Calculated properties

| Formula | Symmetry | Theory | Result |
|---|---|---|---|
| SrIr3Ge2 | P6/mmm | r2SCAN | small-sphere absorption in water over the 400–700 nm range 22 μm²/μm³; small-sphere absorption in water over the 700–1350 nm range 3.9 μm²/μm³ |
| La6Ge2AsSe3 | C2/m | r2SCAN+rVV10 | small-sphere absorption in water over the 400–700 nm range 13 μm²/μm³; small-sphere absorption in water over the 700–1350 nm range 7.1 μm²/μm³ |
| Zr3NiPd3As4 | Pm | r2SCAN | rigidity modulus 58.6 GPa; modulus of elasticity 154 GPa; Poisson's ratio 0.31; volumetric mass density 8.07 g/cc; bulk modulus −V(∂P/∂V) 135 GPa; universal anisotropy index A^U 0.17 |
| Y2RuAuGa4 | Amm2 | r2SCAN | formation energy -0.67 eV atom⁻¹ |